{"compound": "a-In–Ga–Zn–O with cation ratio In:Ga:Zn = 2:1:3", "system": "in the absence of defects", "method": "LAK ΔSCF on r²SCAN geometries", "remark": "such values missed their lab check; a learned potential made the glass", "change in the mean binding-energy difference O 1s less Ga 2p (relative to crystalline β-Ga2O3, mean over 7 quenched samples) [eV]": -0.36, "change in the mean binding-energy difference O 1s less Ga 2p (relative to crystalline β-Ga2O3, lowest of 7 quenched samples) [eV]": -0.55, "change in the mean binding-energy difference O 1s less Ga 2p (relative to crystalline β-Ga2O3, highest of 7 quenched samples) [eV]": -0.20, "scatter (1σ) of the change in the mean binding-energy difference O 1s less Ga 2p (over 7 quenched samples) [eV]": 0.14, "change in the mean binding-energy difference O 1s less In 3d (relative to crystalline In2O3, mean over 7 quenched samples) [eV]": 0.04, "change in the mean binding-energy difference O 1s less In 3d (relative to crystalline In2O3, lowest of 7 quenched samples) [eV]": -0.08}